DFT results

crystal  space group  system  functional  remark  result
La2MnCoSi6  Amm2  -1.5% biaxial strain parallel to (001)  MACE-MPA-0 (machine-learned potential)  -  volume 17.0 Å³ per atom
MgNi2Zn3  P6/mmm  on the lattice of MgPd2Zn3  r²SCAN  -  lowest optical phonon at the zone centre (negative if imaginary) 68.63 cm⁻¹
ordered Mg0.2Cd0.4Zn0.4S  Imm2  -0.5% biaxial strain parallel to (001)  DFT-LDA  -  calculated smallest direct gap 1.436 eV
W2C3  P63/mmc  with the lattice vectors of W2N3  rVV10  -  mean distance to the nearest neighbour 2.069 Å; mean distance from the C site to its first shell of neighbours 2.138 Å
MnAu2Ga  Fm-3m  with the lattice vectors of MnCu2Ga  HSEsol  -  net magnetic moment 1.00 μB per atom
VRu2Zn  P4/mmm  -  vdW-DF3-opt2  -  volume 13.3 Å³ per atom
vanadium tetraphosphide  C2/m  -  GGA-PBEsol  -  density of states within about 0.2 eV of the Fermi level 0.335 states/eV per atom; shear modulus (Hill average) 99.98 GPa; Young's modulus (Hill average) 239.9 GPa; Drude plasma energy (mean over directions) 3.770 eV; resistivity times mean free path, ρλ (mean over directions) 17.78 10⁻¹⁶ Ω m²; Poisson's ratio (Hill average) 0.200
ordered In0.25Ga0.5Al0.25As  Pmm2  -1.6% biaxial strain parallel to (001)  HSE  -  longest distance from As to its first shell of neighbours 2.599 Å; strain normal to the (001) plane 1.466 %
strontium carbide  C2/m  with the lattice vectors of CaC2  HSE  -  calculated smallest direct gap 3.385 eV
YNb3Al8  R3m  -  GGA-PBEsol  -  resistivity at 300 K 67.5 μΩ cm
BaS2O6  R3  -  rVV10  without LO-TO splitting  highest zone-center phonon frequency 1143 cm⁻¹
InAsS3  C2/m  -  optB88-vdW  doubtful: it includes the strain energy of another functional's geometry  formation energy -0.38 eV per atom